DFT results

Calculations on cadmium beryllium selenide (Cd3BeSe4) in P-43m with G0W0@r2SCAN (with r2SCAN's spin-orbit coupling added) yield a smallest direct bandgap in single-shot GW (G₀W₀) with spin–orbit effects of 2.27 eV and a calculated G0W0+SOC direct–fundamental gap difference of 0.00 eV.
Calculations on CaGeI4 in C2/m with G0W0@r2SCAN (with r2SCAN's spin-orbit coupling added) yield a smallest direct bandgap in single-shot GW (G₀W₀) with spin–orbit effects of 3.56 eV and a calculated G0W0+SOC direct–fundamental gap difference of 0.11 eV.
Calculations on MgCd3S4 in Pmn21 with G0W0@r2SCAN (with r2SCAN's spin-orbit coupling added) yield a smallest direct bandgap in single-shot GW (G₀W₀) with spin–orbit effects of 3.17 eV and a calculated G0W0+SOC direct–fundamental gap difference of 0.00 eV.
Calculations on barium tantalum oxide (Ba2Ta2O7) in Cmcm with G0W0@r2SCAN (with r2SCAN's spin-orbit coupling added) yield a smallest direct bandgap in single-shot GW (G₀W₀) with spin–orbit effects of 4.84 eV and a calculated G0W0+SOC direct–fundamental gap difference of 0.00 eV.
With G0W0@r2SCAN (with r2SCAN's spin-orbit coupling added), we obtain for tantalum niobium oxide (TaNbO4) in I4_1/a a smallest direct bandgap in single-shot GW (G₀W₀) with spin–orbit effects of 1.32 eV and a calculated G0W0+SOC direct–fundamental gap difference of 0.17 eV.
Calculations on Bi2O2Se in I4/mmm with G0W0@r2SCAN (with r2SCAN's spin-orbit coupling added) yield a smallest direct bandgap in single-shot GW (G₀W₀) with spin–orbit effects of 1.76 eV and a calculated G0W0+SOC direct–fundamental gap difference of 0.80 eV.
Calculations on lead titanium oxide (Pb3TiO6) in Cmc2_1 with G0W0@r2SCAN (with r2SCAN's spin-orbit coupling added) yield a smallest direct bandgap in single-shot GW (G₀W₀) with spin–orbit effects of 2.38 eV and a calculated G0W0+SOC direct–fundamental gap difference of 0.18 eV.
Calculations on Ca2Al2O5 in Ima2 with G0W0@r2SCAN yield a smallest direct bandgap in single-shot GW (G₀W₀) with spin–orbit effects of 6.43 eV and a calculated G0W0+SOC direct–fundamental gap difference of 0.00 eV.
Calculations on Ge3P4 in P-43m with G0W0@r2SCAN (with r2SCAN's spin-orbit coupling added) yield a smallest direct bandgap in single-shot GW (G₀W₀) with spin–orbit effects of 0.88 eV and a calculated G0W0+SOC direct–fundamental gap difference of 0.04 eV.
With G0W0@r2SCAN (with r2SCAN's spin-orbit coupling added), we obtain for InSbSe3 in Pnma a smallest direct bandgap in single-shot GW (G₀W₀) with spin–orbit effects of 1.82 eV and a calculated G0W0+SOC direct–fundamental gap difference of 0.18 eV.
Calculations on L-LiTa3O8 with G0W0@r2SCAN (with r2SCAN's spin-orbit coupling added) yield a smallest direct bandgap in single-shot GW (G₀W₀) with spin–orbit effects of 5.69 eV and a calculated G0W0+SOC direct–fundamental gap difference of 0.08 eV.
With G0W0@r2SCAN (with r2SCAN's spin-orbit coupling added), we obtain for sodium antimonide (NaSb) in P2_1/c a smallest direct bandgap in single-shot GW (G₀W₀) with spin–orbit effects of 1.29 eV and a calculated G0W0+SOC direct–fundamental gap difference of 0.18 eV.
Calculations on barium palladium oxide (Ba2PdO3) in Immm with G0W0@r2SCAN (with r2SCAN's spin-orbit coupling added) yield a smallest direct bandgap in single-shot GW (G₀W₀) with spin–orbit effects of 2.25 eV and a calculated G0W0+SOC direct–fundamental gap difference of 0.48 eV.
Calculations on CdZn4Se4S in I-4 with G0W0@r2SCAN (with r2SCAN's spin-orbit coupling added) yield a smallest direct bandgap in single-shot GW (G₀W₀) with spin–orbit effects of 2.54 eV and a calculated G0W0+SOC direct–fundamental gap difference of 0.00 eV.
With G0W0@r2SCAN (with r2SCAN's spin-orbit coupling added), we obtain for calcium magnesium telluride (Ca3MgTe4) in P4/mmm a smallest direct bandgap in single-shot GW (G₀W₀) with spin–orbit effects of 2.71 eV and a calculated G0W0+SOC direct–fundamental gap difference of 0.18 eV.
With G0W0@r2SCAN (with r2SCAN's spin-orbit coupling added), we obtain for calcium cadmium telluride (Ca2CdTe3) in Cc a smallest direct bandgap in single-shot GW (G₀W₀) with spin–orbit effects of 3.40 eV and a calculated G0W0+SOC direct–fundamental gap difference of 0.00 eV.